First-principles data

gaseous Hf(OMe)2, name: dimethoxohafnium; binary-encounter-Bethe (BEB) theory on G0W0 levels//ωB97X-D3(BJ) (remark: not checked against measurements); σ_ion (total, electron impact, 50 eV) 15.0 Å²; σ_ion (total, electron impact, 70 eV) 15.5 Å²; σ_ion (total, electron impact, 100 eV) 15.0 Å²; σ_ion (total, electron impact, 200 eV) 11.9 Å²; σ_ion (total, electron impact, 500 eV) 7.05 Å²; σ_ion (total, electron impact, 1000 eV) 4.29 Å²
gaseous BH(OtBu), name: (tert-butoxo)hydridoboron; binary-encounter-Bethe (BEB) theory on G0W0 levels//ωB97X-D3(BJ) (remark: not checked against measurements); σ_ion (total, electron impact, 50 eV) 14.3 Å²; σ_ion (total, electron impact, 70 eV) 15.3 Å²; σ_ion (total, electron impact, 100 eV) 14.9 Å²; σ_ion (total, electron impact, 200 eV) 11.9 Å²; σ_ion (total, electron impact, 500 eV) 6.99 Å²; σ_ion (total, electron impact, 1000 eV) 4.24 Å²
gaseous SnMe3(OPh), name: trimethyl(phenoxo)tin; binary-encounter-Bethe (BEB) theory on G0W0 levels//ωB97X-D3(BJ) (remark: not checked against measurements); σ_ion (total, electron impact, 50 eV) 28.4 Å²; σ_ion (total, electron impact, 70 eV) 29.7 Å²; σ_ion (total, electron impact, 100 eV) 28.7 Å²; σ_ion (total, electron impact, 200 eV) 22.5 Å²; σ_ion (total, electron impact, 500 eV) 13.0 Å²; σ_ion (total, electron impact, 1000 eV) 7.87 Å²
gaseous Nb(OEt)2, name: diethoxoniobium; binary-encounter-Bethe (BEB) theory on G0W0 levels//ωB97X-D3(BJ) (remark: not checked against measurements); σ_ion (total, electron impact, 50 eV) 20.9 Å²; σ_ion (total, electron impact, 70 eV) 22.0 Å²; σ_ion (total, electron impact, 100 eV) 21.4 Å²; σ_ion (total, electron impact, 200 eV) 17.1 Å²; σ_ion (total, electron impact, 500 eV) 10.1 Å²; σ_ion (total, electron impact, 1000 eV) 6.12 Å²
gaseous Nb(OH), name: hydroxoniobium; binary-encounter-Bethe (BEB) theory on G0W0 levels//ωB97X-D3(BJ) (remark: not checked against measurements); σ_ion (total, electron impact, 50 eV) 9.19 Å²; σ_ion (total, electron impact, 70 eV) 9.29 Å²; σ_ion (total, electron impact, 100 eV) 8.83 Å²; σ_ion (total, electron impact, 200 eV) 6.89 Å²; σ_ion (total, electron impact, 500 eV) 4.03 Å²; σ_ion (total, electron impact, 1000 eV) 2.44 Å²
gaseous SiCpMe2, name: (cyclopentadienyl)dimethylsilicon; binary-encounter-Bethe (BEB) theory on G0W0 levels//ωB97X-D3(BJ) (remark: not checked against measurements); σ_ion (total, electron impact, 50 eV) 22.0 Å²; σ_ion (total, electron impact, 70 eV) 22.8 Å²; σ_ion (total, electron impact, 100 eV) 21.7 Å²; σ_ion (total, electron impact, 200 eV) 16.7 Å²; σ_ion (total, electron impact, 500 eV) 9.60 Å²; σ_ion (total, electron impact, 1000 eV) 5.77 Å²
gaseous ZrCl2(NEtMe), name: dichloro(ethylmethylamido)zirconium; binary-encounter-Bethe (BEB) theory on G0W0 levels//ωB97X-D3(BJ) (remark: not checked against measurements); σ_ion (total, electron impact, 50 eV) 22.2 Å²; σ_ion (total, electron impact, 70 eV) 23.1 Å²; σ_ion (total, electron impact, 100 eV) 22.2 Å²; σ_ion (total, electron impact, 200 eV) 17.3 Å²; σ_ion (total, electron impact, 500 eV) 10.0 Å²; σ_ion (total, electron impact, 1000 eV) 6.04 Å²
gaseous Ir(Me-amd)(cod), name: (1,5-cyclooctadiene)(N,N'-dimethylacetamidinato)iridium; binary-encounter-Bethe (BEB) theory on G0W0 levels//ωB97X-D3(BJ) (remark: not checked against measurements); σ_ion (total, electron impact, 50 eV) 46.3 Å²; σ_ion (total, electron impact, 70 eV) 48.1 Å²; σ_ion (total, electron impact, 100 eV) 46.3 Å²; σ_ion (total, electron impact, 200 eV) 36.3 Å²; σ_ion (total, electron impact, 500 eV) 21.1 Å²; σ_ion (total, electron impact, 1000 eV) 12.7 Å²
gaseous Ir(NMe2), name: (dimethylamido)iridium; binary-encounter-Bethe (BEB) theory on G0W0 levels//ωB97X-D3(BJ) (remark: not checked against measurements); σ_ion (total, electron impact, 50 eV) 16.8 Å²; σ_ion (total, electron impact, 70 eV) 17.3 Å²; σ_ion (total, electron impact, 100 eV) 16.6 Å²; σ_ion (total, electron impact, 200 eV) 13.0 Å²; σ_ion (total, electron impact, 500 eV) 7.58 Å²; σ_ion (total, electron impact, 1000 eV) 4.59 Å²
gaseous Cu(nacnac)(CNMe), name: (N,N'-dimethyl-2,4-pentanediiminato)(methyl isocyanide)copper; binary-encounter-Bethe (BEB) theory on G0W0 levels//ωB97X-D3(BJ) (remark: not checked against measurements); σ_ion (total, electron impact, 50 eV) 33.6 Å²; σ_ion (total, electron impact, 70 eV) 35.9 Å²; σ_ion (total, electron impact, 100 eV) 35.5 Å²; σ_ion (total, electron impact, 200 eV) 29.3 Å²; σ_ion (total, electron impact, 500 eV) 18.0 Å²; σ_ion (total, electron impact, 1000 eV) 11.2 Å²
gaseous Ag(PMe3), name: (trimethylphosphine)silver; binary-encounter-Bethe (BEB) theory on G0W0 levels//ωB97X-D3(BJ) (remark: not checked against measurements); σ_ion (total, electron impact, 50 eV) 19.7 Å²; σ_ion (total, electron impact, 70 eV) 20.4 Å²; σ_ion (total, electron impact, 100 eV) 19.6 Å²; σ_ion (total, electron impact, 200 eV) 15.4 Å²; σ_ion (total, electron impact, 500 eV) 9.08 Å²; σ_ion (total, electron impact, 1000 eV) 5.52 Å²
gaseous Zr(NEt2), name: (diethylamido)zirconium; binary-encounter-Bethe (BEB) theory on G0W0 levels//ωB97X-D3(BJ) (remark: not checked against measurements; a ground state's spin is unsure); σ_ion (total, electron impact, 50 eV) 21.4 Å²; σ_ion (total, electron impact, 70 eV) 21.7 Å²; σ_ion (total, electron impact, 100 eV) 20.4 Å²; σ_ion (total, electron impact, 200 eV) 15.6 Å²; σ_ion (total, electron impact, 500 eV) 8.97 Å²; σ_ion (total, electron impact, 1000 eV) 5.39 Å²
gaseous GeMe2(SiH3), name: dimethyl(silyl)germanium; binary-encounter-Bethe (BEB) theory on G0W0 levels//ωB97X-D3(BJ) (remark: not checked against measurements); σ_ion (total, electron impact, 50 eV) 15.3 Å²; σ_ion (total, electron impact, 70 eV) 15.4 Å²; σ_ion (total, electron impact, 100 eV) 14.4 Å²; σ_ion (total, electron impact, 200 eV) 10.7 Å²; σ_ion (total, electron impact, 500 eV) 5.97 Å²; σ_ion (total, electron impact, 1000 eV) 3.54 Å²
gaseous BMe(OtBu), name: (tert-butoxo)(methyl)boron; binary-encounter-Bethe (BEB) theory on G0W0 levels//ωB97X-D3(BJ) (remark: not checked against measurements); σ_ion (total, electron impact, 50 eV) 17.3 Å²; σ_ion (total, electron impact, 70 eV) 18.4 Å²; σ_ion (total, electron impact, 100 eV) 17.9 Å²; σ_ion (total, electron impact, 200 eV) 14.2 Å²; σ_ion (total, electron impact, 500 eV) 8.34 Å²; σ_ion (total, electron impact, 1000 eV) 5.06 Å²
gaseous TiCp(OMe)2, name: (cyclopentadienyl)dimethoxotitanium; binary-encounter-Bethe (BEB) theory on G0W0 levels//ωB97X-D3(BJ) (remark: not checked against measurements); σ_ion (total, electron impact, 50 eV) 24.3 Å²; σ_ion (total, electron impact, 70 eV) 25.9 Å²; σ_ion (total, electron impact, 100 eV) 25.4 Å²; σ_ion (total, electron impact, 200 eV) 20.5 Å²; σ_ion (total, electron impact, 500 eV) 12.2 Å²; σ_ion (total, electron impact, 1000 eV) 7.46 Å²
gaseous Co(SiH3), name: (silyl)cobalt; binary-encounter-Bethe (BEB) theory on G0W0 levels//ωB97X-D3(BJ) (remark: not checked against measurements); σ_ion (total, electron impact, 50 eV) 8.77 Å²; σ_ion (total, electron impact, 70 eV) 9.16 Å²; σ_ion (total, electron impact, 100 eV) 9.02 Å²; σ_ion (total, electron impact, 200 eV) 7.56 Å²; σ_ion (total, electron impact, 500 eV) 4.80 Å²; σ_ion (total, electron impact, 1000 eV) 3.03 Å²
gaseous Mo(CO)5(py), name: pentacarbonyl(pyridine)molybdenum; binary-encounter-Bethe (BEB) theory on G0W0 levels//ωB97X-D3(BJ) (remark: not checked against measurements); σ_ion (total, electron impact, 50 eV) 32.2 Å²; σ_ion (total, electron impact, 70 eV) 34.8 Å²; σ_ion (total, electron impact, 100 eV) 34.6 Å²; σ_ion (total, electron impact, 200 eV) 28.4 Å²; σ_ion (total, electron impact, 500 eV) 17.2 Å²; σ_ion (total, electron impact, 1000 eV) 10.5 Å²
gaseous AlMe(NH3), name: ammine(methyl)aluminium; binary-encounter-Bethe (BEB) theory on G0W0 levels//ωB97X-D3(BJ) (remark: not checked against measurements); σ_ion (total, electron impact, 50 eV) 11.3 Å²; σ_ion (total, electron impact, 70 eV) 11.2 Å²; σ_ion (total, electron impact, 100 eV) 10.4 Å²; σ_ion (total, electron impact, 200 eV) 7.74 Å²; σ_ion (total, electron impact, 500 eV) 4.34 Å²; σ_ion (total, electron impact, 1000 eV) 2.58 Å²
gaseous NbO2, name: niobium dioxide; binary-encounter-Bethe (BEB) theory on G0W0 levels//ωB97X-D3(BJ) (remark: not checked against measurements); σ_ion (total, electron impact, 50 eV) 7.88 Å²; σ_ion (total, electron impact, 70 eV) 8.44 Å²; σ_ion (total, electron impact, 100 eV) 8.39 Å²; σ_ion (total, electron impact, 200 eV) 6.96 Å²; σ_ion (total, electron impact, 500 eV) 4.25 Å²; σ_ion (total, electron impact, 1000 eV) 2.62 Å²
gaseous Ge(vinyl)3, name: trivinylgermanium; binary-encounter-Bethe (BEB) theory on G0W0 levels//ωB97X-D3(BJ) (remark: not checked against measurements); σ_ion (total, electron impact, 50 eV) 19.3 Å²; σ_ion (total, electron impact, 70 eV) 19.9 Å²; σ_ion (total, electron impact, 100 eV) 18.9 Å²; σ_ion (total, electron impact, 200 eV) 14.5 Å²; σ_ion (total, electron impact, 500 eV) 8.32 Å²; σ_ion (total, electron impact, 1000 eV) 4.99 Å²
gaseous SnMe2(vinyl), name: dimethyl(vinyl)tin; binary-encounter-Bethe (BEB) theory on G0W0 levels//ωB97X-D3(BJ) (remark: not checked against measurements); σ_ion (total, electron impact, 50 eV) 16.2 Å²; σ_ion (total, electron impact, 70 eV) 16.6 Å²; σ_ion (total, electron impact, 100 eV) 15.7 Å²; σ_ion (total, electron impact, 200 eV) 11.9 Å²; σ_ion (total, electron impact, 500 eV) 6.74 Å²; σ_ion (total, electron impact, 1000 eV) 4.03 Å²
gaseous ScH(NMe2)2, name: bis(dimethylamido)hydridoscandium; binary-encounter-Bethe (BEB) theory on Hartree-Fock orbitals with an ωB97M-V threshold (remark: not checked against measurements); σ_ion (total, electron impact, 50 eV) 18.7 Å²; σ_ion (total, electron impact, 70 eV) 19.8 Å²; σ_ion (total, electron impact, 100 eV) 19.2 Å²; σ_ion (total, electron impact, 200 eV) 15.3 Å²; σ_ion (total, electron impact, 500 eV) 8.98 Å²; σ_ion (total, electron impact, 1000 eV) 5.45 Å²
gaseous BaBr, name: barium monobromide; binary-encounter-Bethe (BEB) theory on G0W0 levels//ωB97X-D3(BJ) (remark: not checked against measurements; too low, as an outer core shell is left out); σ_ion (total, electron impact, 50 eV) 11.4 Å²; σ_ion (total, electron impact, 70 eV) 10.4 Å²; σ_ion (total, electron impact, 100 eV) 9.08 Å²; σ_ion (total, electron impact, 200 eV) 6.20 Å²; σ_ion (total, electron impact, 500 eV) 3.26 Å²; σ_ion (total, electron impact, 1000 eV) 1.89 Å²
gaseous Zr(MeCp)2Me(OMe), name: methoxo(methyl)bis(methylcyclopentadienyl)zirconium; binary-encounter-Bethe (BEB) theory on G0W0 levels//ωB97X-D3(BJ) (remark: not checked against measurements); σ_ion (total, electron impact, 50 eV) 42.2 Å²; σ_ion (total, electron impact, 70 eV) 44.2 Å²; σ_ion (total, electron impact, 100 eV) 42.7 Å²; σ_ion (total, electron impact, 200 eV) 33.6 Å²; σ_ion (total, electron impact, 500 eV) 19.6 Å²; σ_ion (total, electron impact, 1000 eV) 11.8 Å²
gaseous Rh(allyl)3, name: tris(allyl)rhodium; binary-encounter-Bethe (BEB) theory on G0W0 levels//ωB97X-D3(BJ) (remark: not checked against measurements); σ_ion (total, electron impact, 50 eV) 31.7 Å²; σ_ion (total, electron impact, 70 eV) 33.0 Å²; σ_ion (total, electron impact, 100 eV) 31.8 Å²; σ_ion (total, electron impact, 200 eV) 25.0 Å²; σ_ion (total, electron impact, 500 eV) 14.6 Å²; σ_ion (total, electron impact, 1000 eV) 8.84 Å²
gaseous Rh(acac)(C2H4), name: (acetylacetonato)(ethylene)rhodium; binary-encounter-Bethe (BEB) theory on G0W0 levels//ωB97X-D3(BJ) (remark: not checked against measurements); σ_ion (total, electron impact, 50 eV) 28.4 Å²; σ_ion (total, electron impact, 70 eV) 30.0 Å²; σ_ion (total, electron impact, 100 eV) 29.4 Å²; σ_ion (total, electron impact, 200 eV) 23.7 Å²; σ_ion (total, electron impact, 500 eV) 14.1 Å²; σ_ion (total, electron impact, 1000 eV) 8.60 Å²
gaseous WFCl, name: chlorofluorotungsten; binary-encounter-Bethe (BEB) theory on G0W0 levels//ωB97X-D3(BJ) (remark: not checked against measurements; a ground state's spin is unsure); σ_ion (total, electron impact, 50 eV) 9.61 Å²; σ_ion (total, electron impact, 70 eV) 10.0 Å²; σ_ion (total, electron impact, 100 eV) 9.75 Å²; σ_ion (total, electron impact, 200 eV) 7.81 Å²; σ_ion (total, electron impact, 500 eV) 4.65 Å²; σ_ion (total, electron impact, 1000 eV) 2.84 Å²
gaseous Zn(iBu), name: isobutylzinc; binary-encounter-Bethe (BEB) theory on G0W0 levels//ωB97X-D3(BJ) (remark: not checked against measurements); σ_ion (total, electron impact, 50 eV) 14.5 Å²; σ_ion (total, electron impact, 70 eV) 15.3 Å²; σ_ion (total, electron impact, 100 eV) 14.9 Å²; σ_ion (total, electron impact, 200 eV) 12.1 Å²; σ_ion (total, electron impact, 500 eV) 7.44 Å²; σ_ion (total, electron impact, 1000 eV) 4.65 Å²